Computed values

DFT (PBEsol) predicts that the (100) surface of intermetallic V10Mn [C2/m, #12] (20.6 Å film) has a WF of 3.92 eV.
MS1 gives neutral V_Sb in strontium gold antimonide SrAu4Sb [F-43m, #216] (24-atom cell) a density of states N(E) averaged over approximately E_F ± 0.4 eV of 0.361 states/eV per atom.
r2SCAN meta-GGA predicts that Ru_Ir (4-fold site) in scandium vanadium iridium boride Sc2VIr5B2 [P4/mbm, #127] (1 in 20) has a lattice constant a of 9.397 Å, a cell length c of 3.037 Å, an average of the 4 shortest interatomic distances from the doping site of 2.223 Å and a relative change in mean atomic volume of -0.343 %.
HISS gives the copper indium aluminum telluride Cu2InAlTe4 [I-42m, #121] a calculated smallest direct gap of 1.504 eV.
r²SCAN+SOC predicts that Ti substituting for Mo in MgMo2Si2 [P4/mbm] (1 in 12) has a substitutional energy of -0.45 eV.
WC gives a neutral S-on-P antisite in a sheet of AlPSiS (48-atom cell) (remark: doubtful: the cell's symmetry or starting geometry may have kept it from a lower structure) a WF of 4.21 eV.
r²SCAN+SOC gives intermetallic Ta3Mo [Pmma, #51] a density of states N(E) averaged over approximately E_F ± 0.4 eV of 0.936 states/eV per atom.
r²SCAN+D3(BJ)-ATM predicts that the strontium calcium copper fluoride SrCa2CuF8 [P-1, #2] has a highest spin moment of any atom of 0.776 μ_B.
r2SCAN meta-GGA gives Ga_Mg in intermetallic BaMgCu2 [R-3m, #166] (1 in 8) a substitutional energy of -0.72 eV.
MEAM (force field) predicts that the (001) surface of V3Ni2 [I4/mmm] (9.5 Å film) has a surface formation energy of 2.33 J/m2.
PBEsol+DMFT predicts that Hf2VSi2Ge [Cmmm, #65] has a highest long-lived on-site d-electron moment in the paramagnetic (PM) phase of 0.547 μ_B, a largest instantaneous d-electron local moment of 1.901 μ_B and a mass enhancement m*/m of 1.253.
HSE06 hybrid DFT gives the (11-20) surface of strontium calcium copper arsenide SrCaCu2As2 [P-3m1, #164] (8.3 Å film) a surface formation energy of 0.94 J/m2.
HSE06 hybrid DFT predicts that the (110) surface of intermetallic Y3ScIn4 [P4/mmm, #123] (7.7 Å film) has a calculated energy band gap of 0.00 eV.
HSE06 hybrid DFT predicts that a neutral La-on-Ga antisite (4-fold site) in La2Ir4CuGa3 [P-4m2] (30-atom cell) has a density of states N(E) averaged over approximately E_F ± 0.4 eV of 0.305 states/eV per atom.
r2SCAN meta-GGA gives neutral V_Pd in palladium molybdenum phosphide PdMoP2 [P63/mmc, #194] (32-atom cell) an average outward breathing displacement of the defect's nearest neighbours of -0.033 Å and a maximum host-atom displacement Δr_max of 0.045 Å.
HSE06 hybrid DFT predicts that the lithium oxide Li2O [P42/mnm, #136] has a calculated energy band gap of 5.21 eV. In experiments on Li2O (Fm-3m), the band gap is 8.0 eV (single crystal).
HSE06 hybrid DFT predicts that Ti_V in cesium silver vanadium sulfide Cs2AgVS4 [Fddd, #70] (1 in 4) (remark: doubtful: it includes the strain energy of another functional's geometry) has a substitutional energy of 0.05 eV.
MACE-MPA-0 (machine-learned potential) predicts that neutral V_Ge (site 1 of 4) in lanthanum iron germanide La2FeGe4 [Amm2, #38] (35-atom cell, from the pure elements) has a defect formation energy of 1.66 eV.
r²SCAN+rVV10 gives P_S (site 3 of 3) in W3MoS3Te5 [P1, #1] (1 in 6) a substitutional energy of 1.38 eV.
rev-vdW-DF2 gives the (11-20) surface of intermetallic PdAuIn [R-3m, #166] (4.4 Å film) a density of states N(E) averaged over approximately E_F ± 0.2 eV of 0.558 states/eV per atom.
PET-OMat-S (machine-learned potential) gives La3NdTe4Cl4 [I4mm, #107] a polycrystalline shear modulus in the Voigt-Reuss-Hill approximation of 25.44 GPa, a Young's modulus E in the Hill approximation of 66.10 GPa, a highest Γ-point phonon frequency of the simulation cell of 246.2 cm-1, a mixing energy relative to NdTeCl and LaTeCl in the P4/nmm structure of 1.882 meV atom⁻¹, a Hill-averaged Poisson ratio of 0.299 and a longitudinal acoustic velocity (polycrystalline average) of 3.882 km s⁻¹.
HISS predicts that the barium scandium gold oxide Ba2ScAuO6 [Fm-3m, #225] has a calculated widest DOS gap near the Fermi level E_F of 4.097 eV and a calculated ε(lowest unoccupied) − ε(highest occupied) of 4.097 eV.
DFT (PBEsol) predicts that the (100) surface of Y3Ge2 [P4/mbm] (7.5 Å film) has a WF of 3.11 eV.
DFT (PBEsol) gives the (11-20) surface of TlCrVI6 [P312] (3.5 Å film) (remark: doubtful: a label or description may not fit the structure that was computed) a calculated energy band gap of 0.49 eV.